With HSE06, we obtain for tetragonal IrPtNiGa [#129] a density of states within about 0.2 eV of the Fermi level of 0.230 states/eV per atom, a spin polarisation near the Fermi level of -10.14 % and a largest spin moment on one atom of 1.268 μB. With r2SCAN, we obtain for MnFe2Si3 [Cmmm] (on the lattice of MnFe2Ge3) a density of states within about 0.2 eV of the Fermi level of 0.464 states/eV per atom, a spin polarisation near the Fermi level of 21.27 %, a shear modulus (Hill average) of 69.75 GPa, a Young's modulus (Hill average) of 162.1 GPa, a largest spin moment on one atom of 2.719 μB and a Poisson's ratio (Hill average) of 0.162. With LDA, we obtain for tetragonal Ti₂Ag [#139] a density of states within about 0.2 eV of the Fermi level of 0.741 states/eV per atom and a mean Fermi velocity of 3.227 10⁵ m/s. With r2SCAN, we obtain for tetragonal Ti₂CrIr₂NiIn₂ [#115] (remark: doubtful) a density of states within about 0.2 eV of the Fermi level of 0.467 states/eV per atom, a spin polarisation near the Fermi level of 58.89 %, an elastic constant C11 of 264.5 GPa, an elastic constant C12 of 75.44 GPa, an elastic constant C13 of 153.1 GPa and an elastic constant C33 of 214.9 GPa. With vdW-DF3-opt2, we obtain for trigonal TiMoTaC₃ [#156] (under 12 GPa) a density of states within about 0.2 eV of the Fermi level of 0.380 states/eV per atom. Calculations on tetragonal TaTi [#129] (-3% (100) biaxial strain) with BEEF-vdW yield a density of states within about 0.2 eV of the Fermi level of 1.943 states/eV per atom, a mean Fermi velocity of 3.118 10⁵ m/s, an energy relative to the unstrained cell of 13.71 meV/atom and a mean in-plane stress, positive in tension of -3.434 GPa. With r2SCAN, we obtain for monoclinic In₄AlN₂As₃ [#8] a density of states within about 0.2 eV of the Fermi level of 0.093 states/eV per atom. With HSEsol, we obtain for tetragonal TiRh [#123] (-2% (001) biaxial strain) a density of states within about 0.2 eV of the Fermi level of 0.727 states/eV per atom and a mean Fermi velocity of 5.801 10⁵ m/s. Calculations on tetragonal Cr₈Co [#139] with PBEsol yield a density of states within about 0.2 eV of the Fermi level of 1.003 states/eV per atom, a spin polarisation near the Fermi level of 13.50 % and a largest spin moment on one atom of 1.257 μB. Calculations on Sn2Cd2SeTe3 [I4/mmm] with r2SCAN-L yield a density of states within about 0.2 eV of the Fermi level of 0.207 states/eV per atom. Calculations on Ti2ZrCo3 [P4/mmm] (on the lattice of Hf2ZrCo3) with PBEsol yield a density of states within about 0.2 eV of the Fermi level of 1.117 states/eV per atom, a spin polarisation near the Fermi level of -8.84 %, a largest spin moment on one atom of 0.869 μB, a magnetocrystalline anisotropy (positive for an easy axis) of -0.018 meV/atom, a magnetocrystalline anisotropy per volume (positive for an easy axis) of -0.186 MJ/m³ and an orbital moment of the most magnetic element of 0.042 μB. Calculations on tetragonal LuLiSn₂ [#129] with r2SCAN yield a density of states within about 0.2 eV of the Fermi level of 0.489 states/eV per atom. Calculations on MnIr2Al3 [P4/mmm] with r2SCAN yield a density of states within about 0.2 eV of the Fermi level of 0.293 states/eV per atom, a spin polarisation near the Fermi level of -19.49 % and a largest spin moment on one atom of 2.991 μB. Calculations on orthorhombic WIr₅ [#38] (-2.4% (100) biaxial strain) with PBEsol yield a density of states within about 0.2 eV of the Fermi level of 0.793 states/eV per atom, an energy relative to the unstrained cell of 41.63 meV/atom and a mean in-plane stress, positive in tension of -20.36 GPa. With BEEF-vdW, we obtain for orthorhombic Fe₂Ni [#71] (-1% (010) biaxial strain) a density of states within about 0.2 eV of the Fermi level of 0.774 states/eV per atom, a mean Fermi velocity of 3.288 10⁵ m/s, a spin polarisation near the Fermi level of -60.03 % and a largest spin moment on one atom of 2.544 μB. With OFR2, we obtain for tetragonal ordered W₂.₅Mo₀.₅Ni [#115] a density of states within about 0.2 eV of the Fermi level of 1.065 states/eV per atom.